Relaxed structures from a DFT study of Au at the Σ5 (310)[001] symmetric tilt grain boundary in bcc Mo

They can include metastable forms and reference structures, such as a clean host or a free molecule. Learned potentials proposed many of the starting structures, and made any amorphous part.

A periodic cell (AuMo129), relaxed in r2SCAN with the first 15 atoms held:
130
Lattice="7.8769 4.9818 0 -7.8769 4.9818 0 0 0 26.3914" pbc="T T T"
Mo -4.726 4.444 0
Mo -1.575 4.444 0
Mo 1.575 4.444 0
Mo 4.726 4.444 0
Mo 0 9.426 0
Mo -1.998 1.502 1.194
Mo 1.153 1.502 1.194
Mo -3.573 6.484 1.194
Mo -0.422 6.484 1.194
Mo 2.728 6.484 1.194
Mo -1.153 1.502 25.198
Mo 1.998 1.502 25.198
Mo -2.728 6.484 25.198
Mo 0.422 6.484 25.198
Mo 3.573 6.484 25.198
Mo -3.467 3.498 2.111
Mo -0.317 3.497 2.111
Mo 2.834 3.498 2.112
Mo -1.893 8.479 2.11
Mo 1.259 8.48 2.112
Mo -0.335 0.486 3.11
Mo -5.061 5.468 3.109
Mo -1.911 5.468 3.107
Mo 1.241 5.468 3.108
Mo 4.392 5.468 3.109
Mo -1.901 2.496 4.114
Mo 1.249 2.495 4.114
Mo -3.477 7.478 4.114
Mo -0.325 7.477 4.114
Mo 2.827 7.476 4.113
Mo -6.625 4.482 5.097
Mo -3.474 4.479 5.097
Mo -0.323 4.477 5.094
Mo 2.828 4.481 5.098
Mo 5.978 4.481 5.096
Mo -0.325 1.488 6.093
Mo -5.052 6.472 6.091
Mo -1.9 6.47 6.085
Mo 1.253 6.47 6.087
Mo 4.402 6.469 6.091
Mo -5.049 3.49 7.095
Mo -1.898 3.488 7.104
Mo 1.251 3.488 7.096
Mo 4.404 3.488 7.101
Mo -0.322 8.47 7.095
Mo -6.622 5.482 8.094
Mo -3.469 5.476 8.086
Mo -0.321 5.473 8.075
Mo 2.83 5.478 8.095
Mo 5.982 5.478 8.095
Mo -3.467 2.478 9.074
Mo -0.315 2.484 9.081
Mo 2.83 2.483 9.075
Mo -1.886 7.461 9.064
Mo 1.272 7.468 9.055
Mo -5.059 4.488 10.081
Mo -1.91 4.483 10.083
Mo 1.247 4.487 10.081
Mo 4.405 4.488 10.088
Mo -0.329 9.476 10.079
Mo -3.479 6.452 11.049
Mo -0.281 6.469 10.986
Mo -1.877 1.477 11.097
Mo 1.267 1.474 11.092
Mo 2.854 6.456 11.09
Mo -3.575 3.454 12.011
Mo -0.426 3.459 12
Mo 2.748 3.478 12.001
Mo -1.977 8.448 11.988
Mo 1.16 8.442 11.989
Mo 0.012 0.514 13.193
Mo -4.697 5.489 13.219
Mo 1.551 5.489 13.172
Mo 4.719 5.494 13.195
Au -1.566 5.748 13.199
Mo -2.722 3.463 14.391
Mo 0.424 3.457 14.383
Mo 3.568 3.46 14.405
Mo -1.171 8.45 14.406
Mo 1.982 8.46 14.391
Mo -1.271 1.48 15.295
Mo 1.874 1.477 15.301
Mo 0.333 6.454 15.344
Mo 3.463 6.459 15.298
Mo -2.868 6.472 15.403
Mo -4.398 4.492 16.312
Mo -1.241 4.486 16.311
Mo 1.907 4.491 16.311
Mo 5.054 4.498 16.312
Mo 0.32 9.474 16.303
Mo -2.835 2.487 17.309
Mo 0.317 2.481 17.317
Mo 3.456 2.489 17.337
Mo -1.263 7.464 17.328
Mo 1.897 7.469 17.316
Mo -5.979 5.481 18.298
Mo -2.828 5.476 18.319
Mo 0.319 5.479 18.308
Mo 3.473 5.485 18.299
Mo 6.623 5.482 18.298
Mo -4.403 3.49 19.296
Mo -1.254 3.49 19.288
Mo 1.897 3.492 19.297
Mo 5.047 3.491 19.296
Mo 0.321 8.472 19.291
Mo 0.323 1.49 20.301
Mo -4.404 6.473 20.305
Mo -1.252 6.472 20.307
Mo 1.9 6.474 20.301
Mo 5.05 6.472 20.299
Mo -5.977 4.482 21.293
Mo -2.826 4.478 21.297
Mo 0.325 4.48 21.296
Mo 3.476 4.483 21.294
Mo 6.627 4.482 21.296
Mo -1.25 2.497 22.277
Mo 1.901 2.496 22.279
Mo -2.825 7.478 22.278
Mo 0.327 7.48 22.278
Mo 3.478 7.478 22.279
Mo 0.334 0.488 23.283
Mo -4.392 5.469 23.283
Mo -1.242 5.469 23.285
Mo 1.909 5.469 23.283
Mo 5.06 5.469 23.282
Mo -2.834 3.497 24.283
Mo 0.316 3.498 24.283
Mo 3.467 3.498 24.282
Mo -1.258 8.479 24.283
Mo 1.892 8.479 24.28

A periodic cell (AuMo129), relaxed in r2SCAN with the first 15 atoms held:
130
Lattice="7.8769 4.9818 0 -7.8769 4.9818 0 0 0 26.3914" pbc="T T T"
Mo -4.726 4.444 0
Mo -1.575 4.444 0
Mo 1.575 4.444 0
Mo 4.726 4.444 0
Mo 0 9.426 0
Mo -1.998 1.502 1.194
Mo 1.153 1.502 1.194
Mo -3.573 6.484 1.194
Mo -0.422 6.484 1.194
Mo 2.728 6.484 1.194
Mo -1.153 1.502 25.198
Mo 1.998 1.502 25.198
Mo -2.728 6.484 25.198
Mo 0.422 6.484 25.198
Mo 3.573 6.484 25.198
Mo -3.467 3.495 2.11
Mo -0.317 3.496 2.11
Mo 2.833 3.496 2.112
Mo -1.893 8.477 2.108
Mo 1.257 8.477 2.111
Mo -0.336 0.483 3.108
Mo -5.061 5.464 3.105
Mo -1.911 5.467 3.111
Mo 1.239 5.463 3.104
Mo 4.391 5.465 3.108
Mo -1.901 2.491 4.111
Mo 1.249 2.491 4.113
Mo -3.478 7.47 4.113
Mo -0.326 7.47 4.112
Mo 2.826 7.474 4.113
Mo -6.626 4.475 5.099
Mo -3.475 4.473 5.097
Mo -0.327 4.472 5.094
Mo 2.827 4.473 5.098
Mo 5.978 4.471 5.093
Mo -0.327 1.479 6.091
Mo -5.048 6.461 6.085
Mo -1.9 6.465 6.105
Mo 1.248 6.461 6.083
Mo 4.4 6.462 6.09
Mo -5.052 3.476 7.096
Mo -1.902 3.476 7.095
Mo 1.252 3.473 7.096
Mo 4.403 3.474 7.09
Mo -0.329 8.454 7.086
Mo -6.613 5.469 8.087
Mo -3.473 5.471 8.093
Mo -0.323 5.463 8.082
Mo 2.82 5.47 8.078
Mo 5.979 5.466 8.083
Mo -3.47 2.473 9.075
Mo -0.323 2.472 9.079
Mo 2.829 2.462 9.071
Mo 1.257 7.44 9.065
Mo -1.898 7.46 9.106
Mo 4.363 4.496 10.034
Mo -0.281 9.481 10.015
Mo -5.057 4.463 10.083
Mo -1.912 4.455 10.084
Mo 1.258 4.453 10.078
Mo -0.268 6.397 11.036
Mo -1.876 1.419 11.087
Mo 1.273 1.471 11.095
Mo -3.451 6.42 11.088
Mo 2.843 6.447 11.069
Mo -3.564 3.433 12.002
Mo -0.414 3.467 12.002
Mo 2.781 3.465 11.984
Mo 1.139 8.444 11.993
Au -1.893 8.465 11.991
Mo -0.004 0.558 13.223
Mo -4.724 5.509 13.185
Mo -1.576 5.546 13.169
Mo 1.583 5.516 13.194
Mo 4.702 5.673 13.274
Mo -2.74 3.513 14.395
Mo 0.399 3.494 14.39
Mo 3.544 3.494 14.398
Mo 2.001 8.46 14.38
Mo -1.194 8.462 14.496
Mo -1.278 1.508 15.317
Mo 1.88 1.491 15.301
Mo -2.853 6.47 15.323
Mo 0.3 6.488 15.297
Mo 3.453 6.477 15.332
Mo -4.407 4.509 16.311
Mo -1.246 4.51 16.317
Mo 1.899 4.499 16.311
Mo 5.06 4.495 16.318
Mo 0.322 9.477 16.306
Mo -2.83 2.493 17.321
Mo 0.322 2.488 17.315
Mo 3.47 2.492 17.321
Mo -1.255 7.469 17.345
Mo 1.891 7.476 17.325
Mo -5.975 5.494 18.305
Mo -2.825 5.489 18.307
Mo 0.323 5.489 18.302
Mo 3.473 5.487 18.306
Mo 6.625 5.491 18.305
Mo -4.402 3.498 19.296
Mo -1.252 3.498 19.296
Mo 1.898 3.498 19.297
Mo 5.049 3.496 19.299
Mo 0.326 8.482 19.294
Mo 0.323 1.498 20.304
Mo -4.406 6.478 20.3
Mo -1.252 6.476 20.31
Mo 1.9 6.478 20.304
Mo 5.05 6.479 20.305
Mo -5.975 4.486 21.297
Mo -2.824 4.486 21.296
Mo 0.326 4.487 21.294
Mo 3.476 4.486 21.298
Mo 6.627 4.488 21.296
Mo -1.249 2.501 22.278
Mo 1.901 2.501 22.279
Mo -2.824 7.483 22.28
Mo 0.327 7.483 22.28
Mo 3.477 7.483 22.279
Mo 0.334 0.491 23.283
Mo -4.392 5.473 23.283
Mo -1.241 5.473 23.284
Mo 1.91 5.473 23.283
Mo 5.06 5.473 23.285
Mo -2.835 3.5 24.283
Mo 0.316 3.5 24.282
Mo 3.467 3.5 24.283
Mo -1.26 8.482 24.283
Mo 1.891 8.481 24.284

A periodic cell (AuMo129), relaxed in r2SCAN with the first 15 atoms held:
130
Lattice="7.8769 4.9818 0 -7.8769 4.9818 0 0 0 26.3914" pbc="T T T"
Mo -4.726 4.444 0
Mo -1.575 4.444 0
Mo 1.575 4.444 0
Mo 4.726 4.444 0
Mo 0 9.426 0
Mo -1.998 1.502 1.194
Mo 1.153 1.502 1.194
Mo -3.573 6.484 1.194
Mo -0.422 6.484 1.194
Mo 2.728 6.484 1.194
Mo -1.153 1.502 25.198
Mo 1.998 1.502 25.198
Mo -2.728 6.484 25.198
Mo 0.422 6.484 25.198
Mo 3.573 6.484 25.198
Mo -3.471 3.495 2.113
Mo -0.321 3.493 2.108
Mo 2.831 3.494 2.111
Mo -1.896 8.476 2.11
Mo 1.255 8.476 2.107
Mo -0.338 0.482 3.107
Mo -5.065 5.462 3.109
Mo -1.912 5.462 3.108
Mo 1.239 5.463 3.108
Mo 4.389 5.462 3.107
Mo -1.903 2.487 4.111
Mo 1.249 2.489 4.115
Mo -3.48 7.469 4.113
Mo -0.328 7.47 4.115
Mo 2.824 7.468 4.112
Mo -6.626 4.471 5.092
Mo -3.477 4.474 5.108
Mo -0.328 4.471 5.093
Mo 2.825 4.469 5.101
Mo 5.973 4.471 5.099
Mo -0.327 1.477 6.092
Mo -5.053 6.459 6.087
Mo -1.906 6.458 6.084
Mo 1.244 6.458 6.089
Mo 4.396 6.458 6.088
Mo -5.055 3.474 7.09
Mo -1.903 3.473 7.083
Mo 1.243 3.479 7.092
Mo 4.398 3.477 7.094
Mo -0.32 8.461 7.088
Mo -6.63 5.457 8.082
Mo -3.474 5.472 8.112
Mo -0.318 5.457 8.085
Mo 2.828 5.468 8.099
Mo 5.971 5.475 8.092
Mo -1.861 7.481 9.024
Mo -3.473 2.445 9.075
Mo -0.314 2.452 9.072
Mo 2.804 2.48 9.055
Mo 1.243 7.431 9.071
Mo -5.102 4.417 10.046
Mo -1.874 4.41 10.029
Mo 4.38 4.45 10.095
Mo 1.246 4.48 10.092
Mo -0.341 9.464 10.087
Mo -1.871 1.468 11.085
Mo 1.316 1.457 11.072
Au -3.417 6.387 11.095
Mo -0.368 6.457 11.079
Mo 2.833 6.465 11.102
Mo -3.554 3.524 11.968
Mo -0.412 3.478 11.992
Mo 2.68 3.495 12.043
Mo 1.149 8.452 11.998
Mo -2.004 8.511 12.051
Mo 0.002 0.572 13.182
Mo 1.572 5.542 13.216
Mo 4.734 5.548 13.187
Mo -1.523 5.503 13.259
Mo -4.735 5.553 13.33
Mo -2.75 3.475 14.391
Mo 0.411 3.486 14.401
Mo 3.559 3.517 14.41
Mo -1.152 8.478 14.381
Mo 1.985 8.491 14.385
Mo -1.257 1.496 15.32
Mo 1.885 1.493 15.327
Mo -2.843 6.481 15.307
Mo 0.308 6.471 15.323
Mo 3.462 6.482 15.323
Mo -4.391 4.503 16.32
Mo -1.248 4.5 16.316
Mo 1.904 4.506 16.319
Mo 5.063 4.508 16.314
Mo 0.332 9.486 16.317
Mo -2.827 2.494 17.321
Mo 0.321 2.499 17.328
Mo 3.478 2.497 17.319
Mo -1.251 7.474 17.316
Mo 1.9 7.477 17.318
Mo -5.976 5.491 18.304
Mo -2.824 5.49 18.303
Mo 0.326 5.491 18.308
Mo 3.478 5.491 18.306
Mo 6.626 5.489 18.306
Mo -4.401 3.499 19.297
Mo -1.25 3.497 19.295
Mo 1.902 3.499 19.298
Mo 5.054 3.499 19.296
Mo 0.326 8.48 19.296
Mo 0.325 1.497 20.305
Mo -4.4 6.48 20.304
Mo -1.249 6.479 20.303
Mo 1.902 6.48 20.303
Mo 5.053 6.479 20.304
Mo -5.973 4.487 21.297
Mo -2.823 4.488 21.297
Mo 0.329 4.487 21.297
Mo 3.48 4.488 21.296
Mo 6.631 4.486 21.296
Mo -1.247 2.502 22.279
Mo 1.904 2.501 22.28
Mo -2.823 7.483 22.279
Mo 0.328 7.483 22.278
Mo 3.479 7.484 22.279
Mo 0.336 0.491 23.284
Mo -4.39 5.473 23.284
Mo -1.241 5.473 23.284
Mo 1.91 5.473 23.284
Mo 5.061 5.473 23.284
Mo -2.835 3.5 24.284
Mo 0.316 3.499 24.284
Mo 3.466 3.5 24.282
Mo -1.26 8.482 24.282
Mo 1.892 8.481 24.283

A periodic cell (AuMo129), relaxed in r2SCAN with the first 15 atoms held:
130
Lattice="7.8769 4.9818 0 -7.8769 4.9818 0 0 0 26.3914" pbc="T T T"
Mo -4.726 4.444 0
Mo -1.575 4.444 0
Mo 1.575 4.444 0
Mo 4.726 4.444 0
Mo 0 9.426 0
Mo -1.998 1.502 1.194
Mo 1.153 1.502 1.194
Mo -3.573 6.484 1.194
Mo -0.422 6.484 1.194
Mo 2.728 6.484 1.194
Mo -1.153 1.502 25.198
Mo 1.998 1.502 25.198
Mo -2.728 6.484 25.198
Mo 0.422 6.484 25.198
Mo 3.573 6.484 25.198
Mo -3.471 3.499 2.111
Mo -0.321 3.495 2.109
Mo 2.829 3.497 2.111
Mo -1.897 8.476 2.111
Mo 1.255 8.477 2.113
Mo -0.34 0.482 3.109
Mo -5.068 5.466 3.111
Mo -1.916 5.465 3.106
Mo 1.233 5.463 3.109
Mo 4.386 5.467 3.108
Mo -1.909 2.491 4.116
Mo 1.239 2.489 4.117
Mo -3.484 7.473 4.112
Mo -0.336 7.476 4.128
Mo 2.812 7.473 4.111
Mo -6.64 4.473 5.098
Mo -3.488 4.473 5.099
Mo -0.334 4.473 5.097
Mo 2.817 4.475 5.101
Mo 5.97 4.472 5.091
Mo -0.339 1.483 6.088
Mo -5.055 6.469 6.084
Mo -1.912 6.463 6.083
Mo 1.236 6.465 6.093
Mo 4.376 6.471 6.081
Mo -5.061 3.473 7.097
Mo -1.908 3.49 7.103
Mo 1.235 3.484 7.103
Mo 4.383 3.478 7.094
Mo -0.341 8.466 7.132
Mo 5.918 5.507 8.026
Mo -0.337 5.444 8.091
Mo -6.609 5.494 8.064
Mo -3.494 5.457 8.085
Mo 2.817 5.457 8.092
Mo -1.96 7.389 9.037
Mo -0.332 2.427 9.107
Mo -3.478 2.477 9.082
Mo 2.81 2.473 9.082
Mo 1.279 7.417 9.065
Mo -5.11 4.48 10.086
Mo -1.924 4.478 10.09
Mo 1.249 4.477 10.089
Mo 4.435 4.486 10.084
Au -0.408 9.446 10.055
Mo -0.321 6.478 11.04
Mo 1.296 1.494 11.145
Mo -3.467 6.449 11.071
Mo 2.837 6.457 11.078
Mo -1.915 1.53 11.151
Mo -3.589 3.492 12.009
Mo -0.406 3.504 12.006
Mo 2.76 3.504 12.001
Mo -2.043 8.403 12.068
Mo 1.186 8.387 12.054
Mo 0.029 0.529 13.219
Mo -1.555 5.547 13.192
Mo 1.591 5.529 13.202
Mo 4.736 5.502 13.205
Mo -4.713 5.564 13.203
Mo -2.723 3.494 14.383
Mo 0.426 3.484 14.396
Mo 3.561 3.478 14.414
Mo -1.16 8.467 14.411
Mo 2.009 8.475 14.387
Mo -1.249 1.487 15.3
Mo 1.898 1.486 15.321
Mo -2.826 6.478 15.313
Mo 0.328 6.474 15.314
Mo 3.48 6.471 15.315
Mo -4.379 4.505 16.316
Mo -1.233 4.503 16.302
Mo 1.914 4.504 16.316
Mo 5.065 4.507 16.32
Mo 0.345 9.487 16.323
Mo -2.814 2.495 17.315
Mo 0.333 2.494 17.317
Mo 3.485 2.495 17.324
Mo -1.24 7.473 17.317
Mo 1.912 7.476 17.315
Mo -5.968 5.49 18.304
Mo -2.817 5.489 18.3
Mo 0.334 5.488 18.301
Mo 3.485 5.49 18.303
Mo 6.635 5.49 18.3
Mo -4.392 3.497 19.294
Mo -1.241 3.498 19.291
Mo 1.909 3.498 19.295
Mo 5.059 3.497 19.295
Mo 0.334 8.479 19.295
Mo 0.333 1.497 20.302
Mo -4.392 6.478 20.303
Mo -1.242 6.479 20.302
Mo 1.908 6.48 20.301
Mo 5.059 6.479 20.302
Mo -5.967 4.486 21.295
Mo -2.817 4.487 21.293
Mo 0.334 4.487 21.294
Mo 3.485 4.487 21.295
Mo 6.635 4.488 21.294
Mo -1.244 2.502 22.277
Mo 1.907 2.501 22.278
Mo -2.819 7.483 22.278
Mo 0.332 7.483 22.278
Mo 3.483 7.483 22.277
Mo 0.338 0.491 23.283
Mo -4.388 5.472 23.283
Mo -1.238 5.473 23.282
Mo 1.913 5.473 23.283
Mo 5.064 5.473 23.283
Mo -2.832 3.5 24.281
Mo 0.318 3.5 24.28
Mo 3.469 3.5 24.282
Mo -1.257 8.482 24.282
Mo 1.894 8.481 24.282

A periodic cell (AuMo130), relaxed in r2SCAN with the first 15 atoms held:
131
Lattice="7.8769 4.9818 0 -7.8769 4.9818 0 0 0 26.3914" pbc="T T T"
Mo -4.726 4.444 0
Mo -1.575 4.444 0
Mo 1.575 4.444 0
Mo 4.726 4.444 0
Mo 0 9.426 0
Mo -1.998 1.502 1.194
Mo 1.153 1.502 1.194
Mo -3.573 6.484 1.194
Mo -0.422 6.484 1.194
Mo 2.728 6.484 1.194
Mo -1.153 1.502 25.198
Mo 1.998 1.502 25.198
Mo -2.728 6.484 25.198
Mo 0.422 6.484 25.198
Mo 3.573 6.484 25.198
Mo -3.5 3.495 2.096
Mo -0.35 3.496 2.099
Mo 2.801 3.495 2.095
Mo -1.925 8.478 2.097
Mo 1.227 8.477 2.097
Mo -0.389 0.485 3.09
Mo -5.114 5.467 3.087
Mo -1.963 5.467 3.087
Mo 1.188 5.468 3.09
Mo 4.338 5.469 3.092
Mo -1.982 2.495 4.093
Mo 1.169 2.498 4.092
Mo -3.556 7.478 4.09
Mo -0.405 7.477 4.093
Mo 2.745 7.477 4.097
Mo -6.726 4.48 5.066
Mo -3.575 4.477 5.061
Mo -0.423 4.482 5.07
Mo 2.73 4.481 5.064
Mo 5.881 4.485 5.069
Mo -5.173 6.47 6.05
Mo -0.447 1.491 6.06
Mo -2.017 6.474 6.05
Mo 1.133 6.475 6.053
Mo 4.281 6.475 6.062
Mo -5.198 3.486 7.073
Mo -2.053 3.494 7.061
Mo 1.096 3.498 7.059
Mo 4.259 3.494 7.052
Mo -0.464 8.47 7.063
Mo -6.792 5.48 8.029
Mo -3.647 5.471 8.013
Mo -0.49 5.474 8.045
Mo 2.669 5.471 8.038
Mo 5.82 5.481 8.049
Mo -3.661 2.49 9.046
Mo -0.535 2.502 9.02
Mo 2.63 2.507 8.985
Mo -2.061 7.479 8.993
Mo 1.074 7.471 9.025
Mo -2.153 4.47 10.046
Mo 4.242 4.481 10.031
Mo -5.285 4.453 10.053
Mo 1.041 4.501 10.057
Mo -0.506 9.449 10.058
Mo -3.764 6.518 10.816
Mo 0.959 1.555 10.898
Mo -2.073 1.484 11.03
Mo -0.565 6.419 10.983
Mo 2.678 6.406 10.975
Mo -0.706 3.524 12.019
Mo 2.594 3.528 11.956
Mo -2.1 8.396 12.001
Mo -3.924 3.33 12.124
Mo 0.961 8.323 12.087
Mo -2.792 5.568 12.922
Au -5.403 5.749 12.878
Mo -0.231 0.517 13.101
Mo 4.771 5.497 13.224
Mo 2.02 5.652 13.341
Mo -0.508 5.804 13.529
Mo 0.677 3.417 14.345
Mo 3.745 3.35 14.353
Mo -2.419 3.464 14.382
Mo -1.066 8.48 14.428
Mo 2.183 8.515 14.459
Mo 2.107 1.435 15.421
Mo -1.087 1.468 15.36
Mo -2.542 6.451 15.448
Mo 3.688 6.507 15.386
Mo 0.644 6.551 15.571
Mo -4.151 4.495 16.345
Mo 2.126 4.465 16.339
Mo 5.212 4.482 16.343
Mo -0.98 4.459 16.359
Mo 0.512 9.502 16.362
Mo -2.627 2.491 17.356
Mo 0.517 2.484 17.356
Mo 3.647 2.475 17.361
Mo -1.073 7.483 17.389
Mo 2.11 7.491 17.401
Mo 3.646 5.479 18.347
Mo 6.788 5.482 18.337
Mo -5.808 5.477 18.36
Mo -2.65 5.476 18.359
Mo 0.5 5.47 18.38
Mo -4.243 3.497 19.335
Mo -1.095 3.488 19.331
Mo 2.053 3.484 19.326
Mo 5.192 3.491 19.333
Mo 0.474 8.479 19.342
Mo 0.449 1.493 20.332
Mo -4.276 6.474 20.338
Mo -1.128 6.474 20.34
Mo 2.026 6.47 20.342
Mo 5.175 6.471 20.331
Mo -5.875 4.479 21.327
Mo -2.72 4.478 21.325
Mo 0.429 4.477 21.332
Mo 3.579 4.481 21.324
Mo 6.727 4.483 21.322
Mo -1.165 2.494 22.298
Mo 1.985 2.494 22.298
Mo -2.742 7.476 22.3
Mo 0.41 7.478 22.303
Mo 3.561 7.477 22.3
Mo 0.389 0.486 23.299
Mo -4.337 5.466 23.301
Mo -1.186 5.467 23.302
Mo 1.965 5.466 23.304
Mo 5.115 5.466 23.3
Mo -2.8 3.494 24.296
Mo 0.351 3.492 24.299
Mo 3.502 3.493 24.295
Mo -1.223 8.478 24.293
Mo 1.927 8.477 24.296

A slab (AuMo130), relaxed in r2SCAN with the first 15 atoms held:
131
Lattice="7.8769 4.9818 0 -7.8769 4.9818 0 0 0 37.72" pbc="T T F"
Mo -1.161 1.522 17.173
Mo 1.989 1.522 17.173
Mo -2.737 6.504 17.173
Mo 0.414 6.504 17.173
Mo 3.565 6.504 17.173
Mo -4.721 4.457 18.357
Mo -1.57 4.457 18.357
Mo 1.581 4.457 18.357
Mo 4.732 4.457 18.357
Mo 0.005 9.439 18.357
Mo -1.973 1.498 19.564
Mo 1.178 1.498 19.564
Mo -3.548 6.48 19.564
Mo -0.397 6.48 19.564
Mo 2.754 6.48 19.564
Au 0.323 0.488 5.38
Mo -2.851 3.42 6.492
Mo 0.328 3.388 6.458
Mo 3.505 3.418 6.492
Mo -1.257 8.371 6.464
Mo 1.911 8.372 6.462
Mo -1.305 1.608 7.268
Mo 1.954 1.609 7.266
Mo -2.825 6.534 7.303
Mo 3.47 6.536 7.302
Mo 0.325 6.554 7.257
Mo -1.252 4.507 8.249
Mo 1.897 4.507 8.248
Mo -4.405 4.508 8.253
Mo 5.051 4.508 8.252
Mo 0.324 9.467 8.261
Mo -2.834 2.506 9.303
Mo 0.325 2.5 9.277
Mo 3.485 2.507 9.304
Mo -1.249 7.482 9.283
Mo 1.9 7.482 9.283
Mo -5.976 5.494 10.252
Mo -2.825 5.488 10.267
Mo 0.325 5.488 10.25
Mo 3.474 5.488 10.266
Mo 6.626 5.494 10.252
Mo -4.399 3.509 11.272
Mo -1.246 3.507 11.271
Mo 1.9 3.507 11.271
Mo 5.054 3.509 11.271
Mo 0.327 8.491 11.261
Mo 0.321 1.517 12.261
Mo -4.405 6.499 12.27
Mo -1.253 6.499 12.263
Mo 1.895 6.499 12.263
Mo 5.047 6.498 12.27
Mo -5.982 4.507 13.256
Mo -2.831 4.507 13.262
Mo 0.32 4.508 13.256
Mo 3.471 4.507 13.262
Mo 6.623 4.506 13.256
Mo -1.252 2.52 14.249
Mo 1.898 2.52 14.249
Mo -2.828 7.503 14.248
Mo 0.323 7.503 14.248
Mo 3.473 7.503 14.248
Mo 0.328 0.512 15.246
Mo -4.398 5.493 15.249
Mo -1.247 5.493 15.247
Mo 1.903 5.493 15.247
Mo 5.054 5.493 15.25
Mo 0.31 3.52 16.248
Mo -1.265 8.503 16.249
Mo 1.885 8.503 16.249
Mo -2.84 3.52 16.25
Mo 3.461 3.52 16.25
Mo -3.457 3.494 20.467
Mo -0.306 3.494 20.467
Mo 2.844 3.494 20.467
Mo -1.882 8.476 20.467
Mo 1.269 8.476 20.467
Mo -0.321 0.482 21.474
Mo -5.047 5.464 21.474
Mo -1.896 5.464 21.474
Mo 1.255 5.464 21.474
Mo 4.406 5.464 21.474
Mo -1.89 2.496 22.485
Mo 1.26 2.496 22.485
Mo -3.466 7.478 22.485
Mo -0.315 7.478 22.485
Mo 2.836 7.478 22.485
Mo -6.613 4.482 23.461
Mo -3.462 4.482 23.461
Mo -0.311 4.482 23.461
Mo 2.84 4.482 23.461
Mo 5.991 4.482 23.461
Mo -0.312 1.492 24.459
Mo -5.038 6.473 24.459
Mo -1.888 6.473 24.459
Mo 1.263 6.473 24.459
Mo 4.414 6.473 24.459
Mo -5.046 3.49 25.462
Mo -1.895 3.49 25.462
Mo 1.256 3.49 25.462
Mo 4.406 3.49 25.462
Mo -0.32 8.471 25.462
Mo -6.621 5.476 26.452
Mo -3.47 5.476 26.452
Mo -0.319 5.476 26.452
Mo 2.831 5.476 26.452
Mo 5.982 5.476 26.452
Mo -3.466 2.476 27.462
Mo -0.315 2.476 27.462
Mo 2.836 2.476 27.462
Mo -1.89 7.458 27.462
Mo 1.26 7.458 27.462
Mo -5.041 4.472 28.43
Mo -1.89 4.472 28.43
Mo 1.261 4.472 28.43
Mo 4.411 4.472 28.43
Mo -0.315 9.454 28.43
Mo -1.891 1.497 29.476
Mo 1.26 1.498 29.476
Mo -3.466 6.479 29.476
Mo -0.316 6.479 29.476
Mo 2.835 6.479 29.476
Mo -3.472 3.545 30.438
Mo -0.321 3.545 30.438
Mo 2.83 3.545 30.438
Mo -1.896 8.527 30.438
Mo 1.255 8.527 30.438
Mo -0.317 0.401 31.228
Mo -5.043 5.383 31.228
Mo -1.892 5.383 31.228
Mo 1.259 5.383 31.228
Mo 4.41 5.383 31.228
